Compound  System  Theory  Remark  Harmonic vibrational frequency of the O-H stretch [cm⁻¹]  d(O–H) [Å]  net atomic charge of H from Bader analysis [e]
H interstitial in amorphous In-Zn-O (In:Zn = 5:1)  charge -1, H bonded to an O whose neighbours are Zn at 2.17 Å, In at 2.20 Å, In at 2.34 Å, next O at 1.53 Å from the H  DFT-r2SCAN  a learned potential made the glass; this method's wavenumbers just missed their lab check  2815  1.009  0.61
H interstitial in amorphous In-Zn-O (In:Zn = 1:1)  charge state +1, H forms a hydroxyl on an O with three In neighbours (2.09, 2.31, 2.39 Å), nearest other O 1.52 Å from H  DFT-r2SCAN  a learned potential made the glass; this method's wavenumbers just missed their lab check  2731  1.013  0.63